Calculated properties

With HSE06 (relaxed in HSE06), we obtain for N on O's site in amorphous In-Ga-Zn oxide (In:Ga:Zn = 2:2:1) (at an O site originally bonded to Ga at 1.84 Å, Zn at 2.02 Å, In at 2.09 Å) (remark: a learned potential made the glass; not checked against measurements, and a related check on crystals missed; one site in one model) a donor ionization energy (+1/0) of 0.96 eV, a (0/-1) level's depth below the conduction band minimum of 0.37 eV, a (+1/-1) level relative to the valence band maximum of 1.85 eV, a (+1/0) level relative to the valence band maximum of 1.55 eV and an acceptor ionization energy (0/-1) of 2.14 eV. Calculations on Ga incorporated on the B sublattice in zinc-blende boron arsenide (zero net charge) with DFT-r2SCAN yield a distance of the gallium atom from its nominal lattice position of 0.00 Å. With r2SCAN + spin-orbit coupling, we obtain for LaPdSb (lanthanum palladium antimonide) (#194) (structure optimized with r2SCAN) (remark: without dispersion, so weakly bound layers or chains may lie too far apart) a resistivity–mean free path product for transport along a, constant-λ approximation of 116 ×10⁻¹⁶ Ω m², a ρλ along the c axis at constant λ of 343 ×10⁻¹⁶ Ω m² and a ρ×λ figure of merit (constant mean free path, from the isotropic average of the conductivity tensor) of 149 ×10⁻¹⁶ Ω m². Calculations on an isolated pair of neutral V and Hf atoms (lowest electronic state found, relative to the separate atoms) with scalar-relativistic MP2 (remark: not checked against measurements; lacks spin-orbit coupling, which matters here; less sure, as one determinant describes the pair poorly) yield an interaction energy at a separation of 1.8 Å of -0.600 eV and an interaction energy at a separation of 2 Å of -0.758 eV. Calculations on the 12 O atoms (those within 4 Å of the defect) at an O vacancy (charge +2; the missing O was bonded to 2 Ga and 1 Zn; nearest metals Zn at 2.2 Å, Ga at 2.3 Å, Ga at 2.6 Å, Zn at 3.3 Å and Zn at 3.5 Å) in a-InGaZnO (In:Ga:Zn = 1:2:1) with DFT-r2SCAN (remark: not checked against measurements; a learned potential made the glass; without the cell's charged background, about 0.2 eV higher per unit of positive charge) yield a mean initial-state O 1s core-level shift (CLS) in binding energy vs. the same atoms without the defect of 0.19 eV. With DFT-r2SCAN, we obtain for wurtzite GaN co-doped with Sr (8.33% of cation sites) and Sn (8.33% of cation sites) (σ = 0, Ga40Sr4Sn4N48 SQS (one configuration), lowest path found for P reversal of 48 f.u., no constraint on the path) (remark: not checked against measurements) an energy barrier to polarisation reversal, ΔEb of 88.8 meV per formula unit. With rev-vdW-DF2, we obtain for the band of the antisymmetric C-H stretch of CH3 bonded to Si (6 modes per cell) at the reacting site after the step O-H* + SiMe3(NMe2) → O-SiMe3* + HNMe2 on hydroxylated monoclinic ZrO2(-111) slab carrying 4.5 bridging OH groups per square nanometer (A_cell = 1.3 nm²) (remark: such values missed their lab check in r2SCAN+rVV10; the product may have lower forms) an intensity-weighted centroid of the harmonic frequencies of 3004 cm-1. Calculations on P incorporated on the O sublattice in indium gallium zinc oxide (#160) (ordered arrangement assumed, O-site local environment: 3 × Ga, 1 × Zn, charge q = +1, relaxed structure with off-center P) with DFT-HSE06 (remark: its small supercell probably lowers the symmetry) yield a closest P···Zn contact distance among Zn atoms adjacent to P or to its site before relaxation of 3.16 Å and a P–Zn stretching force constant for the nearest Zn among the neighbors of P and of its initial site of 0.8 eV/Å². Calculations on an isolated system of two neutral zirconium atoms (pair energy minus the sum of the isolated-atom energies, lowest state found) with scalar-relativistic ωB97M-V (remark: not checked against measurements; the basis may hold a barely bound electron too tightly) yield an interaction energy at a separation of 0.35 Å of 6593.8 eV. With DD-RSH-CAM, we obtain for As at an interstitial site in silicon (remark: a lower state may be missing; this method missed its lab check) a highest thermodynamically stable charge state of 1 e and a minimum stable charge state of -1 e. Calculations on the gas-phase reaction BCl2I → BCl2 + I with a collision-limit estimate on r2SCAN-D4//PBE0-D3(BJ) (remark: not checked against measurements) yield a log10 of an upper bound on the high-pressure rate constant in s⁻¹ at 200 °C of -18.1, a log10 of an upper bound on the high-pressure rate constant in s⁻¹ at 300 °C of -12.1 and a log10 of an upper bound on the high-pressure rate constant in s⁻¹ at 400 °C of -7.9. With PBE0-D3(BJ)/SMD//B3LYP-D4, we obtain for the aqueous cleavage of the Si-O bond of Si(OH)3-OSO2OH (a cluster model of SiO2 in sulfuric acid) by OH⁻ (plus 3 explicit H2O, etchant conc. 1 M, proceeding associatively) (remark: this method missed its lab check) a reactant-complex free energy at 25 °C, referenced to the free reactants of -139.7 kJ/mol, a G_rel of the 1st TS (forming Si–O bond, 25 °C, zero at separated reactants) of -95.3 kJ/mol, a ΔG(INT) vs. separated reactants (adduct, 25 °C) of -106.8 kJ/mol, a ΔG_TS2 (Si-O breaking + 2 H transfers, T = 25 °C, relative to the free reactants) of -100.2 kJ/mol and a relative Gibbs energy of the post-reaction complex (25 °C, separated reactants as zero) of -148.2 kJ/mol. With r2SCAN with half a core hole, we obtain for an O atom (neighbours Ga at 1.91 Å (which has 5 O), Zn at 1.99 Å (4 O), In at 2.17 Å (5 O), In at 2.30 Å (6 O)) in amorphous In-Ga-Zn oxide (In:Ga:Zn = 2:1:2) (defect-free, quenched sample 3, 1 eV broadening, energy scale calibrated to ZnO's measured peak) (remark: such values missed their lab check; a learned potential made the glass) an oxygen K-edge photoabsorption onset (defined by σ reaching 0.25 Mb) of 532.29 eV, a spectral centroid Ec of the oxygen K-edge absorption in the range 528 to 548 eV of 538.63 eV, an O K-edge XAS peak position (1st of 2 peaks) of 535.2 eV and an energy position of oxygen K-edge XANES peak 2 of 2 of 538.0 eV. With DFT-HSE06, we obtain for substitutional F at the O site in an amorphous HfO2 stack between W(110) electrodes with 6.2 extra O/nm² (in amorphous HfO2, 9.5 Å from the outermost electrode layer at interface 1, site with 4 Hf nearest neighbours, areal density 8.8×10¹³ cm⁻²) (remark: one site in one model; includes a wider rearrangement of the stack; not checked against measurements) a defect formation energy at the electrode Fermi level, referenced to F2 and O2 molecules of -0.39 eV. Calculations on an Mg atom dissolved interstitially in amorphous Si2N2O (charge state +1, EF at midgap, averaged over the lowest-energy site of each cell) with HSE06 on r2SCAN geometries (remark: not checked against measurements; a learned potential made the glass; the guest binds to a flaw of the glass in some cells; charge or spin leaves the guest in some cells) yield a dissolution energy with respect to a free Mg atom of -1.64 eV. With a collision-limit estimate on PBE0-D3(BJ), we obtain for the gas-phase reaction [GaH2(NEtMe)]2 → 2 GaH2(NEtMe) (remark: not checked against measurements) a log10 of an upper bound on the high-pressure rate constant in s⁻¹ at 200 °C of 0.4, a log10 of an upper bound on the high-pressure rate constant in s⁻¹ at 300 °C of 3.9 and a log10 of an upper bound on the high-pressure rate constant in s⁻¹ at 400 °C of 6.4. Calculations on the reaction H* + H* → H2(g) (recombinative desorption) at the two atoms of one dimer (Si-H and Si-H) on otherwise clean Si(001)-2×1 with one C atom occupying the closest equivalent top site that is not bonded to the site (lateral cell area of 2.36 nm²) with HSE06-D3(BJ)//r2SCAN+rVV10 (remark: not checked against measurements) yield a reaction energy with products at infinite separation of 2.07 eV, a ΔE_rxn (adsorbed products, before desorption) of 1.98 eV and an E_des (product) of 0.09 eV. With harmonic transition-state theory on r2SCAN+rVV10//rev-vdW-DF2, we obtain for the reaction MoO2Cl2* + SiH3* → MoO2Cl* + SiH3Cl* on Si-terminated tetragonal MoSi2(112) (remark: the same calculation in rev-vdW-DF2 missed its lab check on barriers; only an estimate, as no saddle converged) a log10 k_fwd (s⁻¹ per site, unit coverages) at 200 °C of -24.2, a log10 k_fwd (s⁻¹ per site, unit coverages) at 300 °C of -17.6 and a log10 k_fwd (s⁻¹ per site, unit coverages) at 400 °C of -13.0. Calculations on gaseous AlHMe (name: hydrido(methyl)aluminium) with CCSD(T)//ωB97X-D3(BJ) (remark: not checked against measurements) yield a vertical ionisation energy (VIE) of 7.38 eV, a vertical first electron affinity of 0.68 eV, an EA_ad of 1.00 eV and a vertical photodetachment energy of the anion of 1.25 eV. With DFT-r2SCAN, we obtain for Ga on Si's site at the stacking fault on (0001) in tantalum disilicide (#180) (displacement vector 1/6[2-1-10]) (remark: not checked against measurements) a ΔE_seg (site adjacent to the fault plane, nearest position, negative = segregation favored) of 0.036 eV and a change in fault energy per 1% of sites, estimated for a dilute random solid solution of 5.2 mJ/m². With r2SCAN ΔSCF on HSE06 geometries, we obtain for the mean line of the regular O atoms inside the β-Ga2O3 in a stack of a-SiO2/β-Ga2O3(010) (remark: one small model of the interface) a core-level O 1s binding energy (from the valence band maximum of β-Ga2O3, calibrated to one measured line) of 528.72 eV. With HISS, we obtain for O vacancy in the vicinity of the a-InGa3Zn2O8/a-Al2O3 interface (2.0 Å into the amorphous Al2O3 from interface 1, total charge +1, reaction: H in the O vacancy → the vacancy + H on a nearby anion) (remark: one path at one site in one model; not checked against measurements) an Ea (forward) of 2.73 eV. With HSE06 on r2SCAN geometries, we obtain for P-4m2 Si3Ge with 7.5×10²⁰ N atoms/cm³ occupying 6.25% of the Ge positions (ordered alloy, periodic array of neutral dopants, at the undoped r2SCAN lattice, site symmetry m, no spin-orbit coupling) (remark: not checked against measurements; another form is close in energy, and other methods may prefer it) an energy of the conduction valley at 0.33 of the way from Γ to Z relative to the band edge (undoped host) of 0.179 eV and a change on doping in the energy of the conduction valley at 0.33 of the way from Γ to Z relative to the band edge of -0.037 eV. Calculations on N2H4* → 2 NH2* on Cl-precovered Mo(110) (8.9 Cl/nm²) (lateral cell area: 1.12 nm²) with harmonic transition-state theory on rev-vdW-DF2 (remark: this method missed its lab check on clean surfaces' barriers; the layer rearranges into a higher form than its reference, and a lower one may exist; any barrier to entering the layer is left out) yield a log10 of the reactive sticking probability at 300 °C, assuming no blocking by the layer of -7.0. With DFT-r2SCAN, we obtain for a fluorite AuAl2(110) slab carrying one N adatom per surface supercell (153 Å² surface supercell) (remark: not checked against measurements; the bare face reconstructs in this cell; includes a change of the whole surface's reconstruction) a fraction of reflected electrons with conserved in-plane wavevector of 0.47 and a fraction of electron reflection that is interband of 0.36. Calculations on the reaction O-H* + HfI4 → O-HfI3* + HI at a full inhibitor layer of butanethiol (bound by BuSH + OH* → C4H9S* + H2O; 3.3 per nm²) on a-HfO2 slab with 6.7 surface OH per nm² (1.19 nm² supercell, gas pressure 10 Pa) with transition-state theory on HSE06-D3(BJ)//r2SCAN+rVV10 (remark: not checked against measurements; one patch of a glass that a learned potential made; with estimated vibrations) yield a base-10 logarithm of the unimolecular rate constant from the adsorbed state in s⁻¹ at 250 °C of -1.2. With r2SCAN-D4//ωB97X-D3(BJ), we obtain for the gas-phase dissociation SiMe(NMe2)3 → Si(NMe2)3 + CH3 (remark: not checked against measurements) a BDE at 0 K of 3.56 eV. With transition-state theory on optB88-vdW//r2SCAN+rVV10, we obtain for the reaction HfCp(NMe2)3 → C11H22HfN3* + H* (by C-H scission; HfCp(NMe2)3 = (cyclopentadienyl)tris(dimethylamido)hafnium) on clean W(110) (1.13 nm² supercell, gas pressure 10 Pa) (remark: r2SCAN+rVV10 missed its lab check on sticking probabilities; crowded by its periodic images) a log10 of the rate constant of the reverse reaction in s⁻¹ at 250 °C of 2.9 and a log10 of the reactive sticking coefficient at 250 °C of 0.0. Calculations on interstitial vanadium (V, which isn't a vacancy) in alpha-quartz SiO2 (P3221) (in the lowest form on its migration path) with DFT-PBEsol (remark: not checked against measurements) yield a charge-state +2 relaxation volume, Fermi level pinned to the valence band edge of 4.4 Å3 and a relaxation volume for q = +2, EF at the CBM of 29.4 Å3. Calculations on monoclinic P21/c Hf0.5Zr0.5O2 doped with 12.5% Sn on the cation sites (zero pressure, one Hf14Zr14Sn4O64 SQS) with DFT-HSE06 yield a direction-averaged clamped-strain static permittivity of 18.5, an ε_min^S (static, smallest principal value) of 15.1, an intermediate principal value of the clamped static dielectric tensor of 18.8 and a highest principal component of the static clamped-strain permittivity of 21.5. Calculations on the gas-phase reaction MgEt2 → MgHEt + C2H4 with PBE0-D3(BJ) (remark: not checked against measurements) yield a 298 K reaction enthalpy of 108.6 kJ/mol and a reaction entropy ΔSr (298 K, 1 bar) of 139 J/(mol K). With r2SCAN ΔSCF on r2SCAN+rVV10 geometries, we obtain for an N atom (bonded to 2 H and C, and to Al of the surface) of intact adsorbed tBuNH2 on clean NiAl(110) (surface concentration Γ = 1.08 nm⁻²) (remark: not checked against measurements) a core-level N 1s binding-energy shift (relative to N bonded to 2 H and C in gaseous tBuNH2, after adding the adsorbate-free surface's work function) of 0.16 eV, an initial-state part of the N 1s shift (relative to N bonded to 2 H and C in gaseous tBuNH2, after adding the adsorbate-free surface's work function) of 2.93 eV and a final-state (screening) part of the N 1s shift (relative to N bonded to 2 H and C in gaseous tBuNH2, after adding the adsorbate-free surface's work function) of -2.77 eV.